Calculated properties

Crystal, Space group, Case, Theory, Remark, Result
CaF2 (calcium difluoride), Fm-3m, strained +1.12% in shear between [110] and [001], AM05, -, energy relative to the unstrained cell 0.166 meV/atom; shear stress 0.358 GPa
rhombohedral lanthanum aluminum oxide, -, "ε = +2% along [11-20], all other strain components zero", r2SCAN, -, "energy relative to the unstrained cell 4.614 meV/atom; uniaxial stress, positive in tension 7.207 GPa"
Ga2AlP2As, I-4m2, -2.25% (001) biaxial strain, PET-OMAD-S (machine-learned potential), -, "energy relative to the unstrained cell 7.883 meV/atom; mean in-plane stress, positive in tension -2.750 GPa"
ordered Mg0.5Zn0.5O, R-3m, "ε_[0001] = -0.8%, uniaxial", rigid-ion Morse (force field), -, "energy relative to the unstrained cell 0.521 meV/atom; uniaxial stress, positive in tension -2.244 GPa"
BaCaMgTe3, Cmcm, -3% (100) biaxial strain, PET-OMat-S (machine-learned potential), -, "energy relative to the unstrained cell 8.440 meV/atom; mean in-plane stress, positive in tension -1.333 GPa"
VFeSb, P63/mmc, "ε_[1-100] = +3%, uniaxial", r2SCAN, "doubtful: the cells may differ in a second way, such as a distortion that only some of them made, so their differences needn't come from the stated change", "energy relative to the unstrained cell -25.83 meV/atom; uniaxial stress, positive in tension -0.079 GPa"
In3AlP3Sb, Pmm2, +3% (100) biaxial strain, vdW-DF2, -, "energy relative to the unstrained cell 15.10 meV/atom; mean in-plane stress, positive in tension 2.665 GPa"
Bi2O2Se (bismuth oxyselenide), I4/mmm, "ε_[100] = -1%, uniaxial", GAM, -, "energy relative to the unstrained cell 0.736 meV/atom; uniaxial stress, positive in tension -1.072 GPa"